Simulation summary

Crystal & Symmetry & System & Functional & Result & measured \\
\hline
BaNaOH & #129 & - & r²SCAN & average electron effective mass 0.54 m_0 & - \\
Ca5MgSe6 & P-62m & - & PBEsol & formation enthalpy -1.8 eV per atom & - \\
B2 IrAl & Pm-3m & at 12 GPa & r²SCAN & unit cell dimension a 2.951 Å; calculated density 14.16 g/cm^3; mean nearest-neighbour (NN) spacing 2.556 Å; shortest Ir–neighbor distance in the first coordination shell 2.556 Å; maximum distance from Ir to its first-shell neighbors 2.556 Å; relative volume change -4.208 % & IrAl (B2, Pm-3m) at ambient pressure: a = 2.988 Å (Ir-rich, nominal 49 at.% Al, ingot alloy, XRD); IrAl (Pm-3m) at ambient pressure: density 13.709 g/cm³ (X-ray) \\
Al3Ta4 & #139 & - & PBEsol & electronic DOS in a window of about ±0.2 eV centered on the Fermi energy 0.688 states/eV per atom & - \\
SnGe4Se3Te2 & I4mm & +2% biaxial strain in the (110) plane & MACE-MPA-0 (machine-learned potential) & E_strained − E_unstrained 6.505 meV atom⁻¹; average in-plane stress (σ_xx + σ_yy)/2 (tensile > 0) 1.886 GPa & - \\
hexagonal TiB2 & - & +3.6% uniaxial strain along [11-20] & PBEsol+DMFT & theoretical energy band gap 0.0 eV & unstrained TiB2 (P6/mmm): band gap 0 eV (a metal, no gap) \\
Gd3AlO & P-4m2 & at 3 GPa & HSE06 & theoretical energy band gap 0.0 eV & - \\
PtFe7 & #139 & - & HSE06 & V/N 13 Å³/atom & - \\